Calculated properties

With PBE0-D3(BJ)//ωB97X-D3(BJ), we obtain for dissociative electron ionisation of isolated MgBr(NH2) (products: MgBr, NH2⁺, 2 e⁻) (remark: not checked against measurements) a thermochemical threshold energy at 0 K of 14.41 eV.
Calculations on electron-impact ion-pair formation from gas-phase TiCl(OH)2 yielding TiCl(OH)⁺ and OH⁻ with CCSD(T)//ωB97X-D3(BJ) (remark: not checked against measurements) yield a thermochemical threshold energy at 0 K of 10.89 eV.
With ωB97M-V//ωB97X-D3(BJ), we obtain for the gas-phase ion-pair formation e⁻ + Ru(O2CH)2 → Ru(O2CH)⁺ + O2CH⁻ + e⁻ (remark: not checked against measurements) a thermochemical threshold energy at 0 K of 8.80 eV.
With r2SCAN-D4//ωB97X-D3(BJ), we obtain for the gas-phase dissociative ionization e⁻ + Co(NMe2)2 → Co(NMe2)⁺ + NMe2 + 2 e⁻ (remark: not checked against measurements) a thermochemical threshold energy at 0 K of 9.55 eV.
With r2SCAN-D4//ωB97X-D3(BJ), we obtain for the gas-phase ion-pair formation e⁻ + MoCp(CO)2(NO) → MoCp(CO)(NO)⁻ + CO⁺ + e⁻ (remark: not checked against measurements) a thermochemical threshold energy at 0 K of 14.71 eV.
Calculations on the gas-phase dissociative ionization e⁻ + BMe3(PH3) → BMe3⁺ + PH3 + 2 e⁻ with CCSD(T)//ωB97X-D3(BJ) (remark: not checked against measurements) yield a thermochemical threshold energy at 0 K of 10.01 eV.
With PBE0-D3(BJ)//ωB97X-D3(BJ), we obtain for the polar dissociation of an isolated MoF4 molecule to MoF3⁺ and F⁻ by electron impact (remark: not checked against measurements) a thermochemical threshold energy at 0 K of 10.75 eV.
With ωB97M-V//ωB97X-D3(BJ), we obtain for I⁻ production by DEA to gas-phase BFI2 with BFI as the neutral fragment (remark: not checked against measurements) a thermochemical threshold energy at 0 K of 0.46 eV.
With ωB97M-V//ωB97X-D3(BJ), we obtain for the gas-phase dissociative ionization e⁻ + InCpCl2 → InCl2 + Cp⁺ + 2 e⁻ (remark: not checked against measurements) a thermochemical threshold energy at 0 K of 10.51 eV.
With ωB97M-V//ωB97X-D3(BJ), we obtain for electron-impact cracking of MoBr2(CO)3 gas to MoBr2(CO)2⁺ + CO + 2e⁻ (remark: not checked against measurements; far from the other functionals; a ground state's spin is unsure) a thermochemical threshold energy at 0 K of 9.08 eV.
Calculations on the gas-phase dissociative ionization e⁻ + BMe3(AsH3) → BMe3⁺ + AsH3 + 2 e⁻ with CCSD(T)//ωB97X-D3(BJ) (remark: not checked against measurements) yield a thermochemical threshold energy at 0 K of 10.00 eV.
With PBE0-D3(BJ)//ωB97X-D3(BJ), we obtain for O⁻ production by DEA to gas-phase WOF2 with WF2 as the neutral fragment (remark: not checked against measurements; a ground state's spin is unsure) a thermochemical threshold energy at 0 K of 6.03 eV.